First-principles data

1. Fe$_{6}$Sr$_{4}$PoO$_{12}$Te (I4mm): DFT (r2SCAN) volume 19.7 Å³/atom
2. Li3Ag2Al5S10 (Pna21): r²SCANh volume 20.4 Å³/atom
3. BiRhRuO6 (P21/m), no spin: r²SCAN+rVV10 volume 11.6 Å³/atom
4. Ta$_{3}$HfMg$_{4}$O$_{10}$ (P$\bar{1}$), spin polarization neglected: DFT (r2SCAN) volume 11.6 Å³/atom
5. Ta3Te5 (P21/m): r²SCAN+rVV10 volume 29.0 Å³/atom
6. Sn$_{3}$S$_{5}$ (Cc): r²SCAN+rVV10 volume 27.5 Å³/atom
7. CoFeAs$_{2}$ (P2$_{1}$/m): DFT (r2SCAN) volume 13.5 Å³/atom
8. LiMgAlP2 (F-43m): r²SCANh volume 19.0 Å³/atom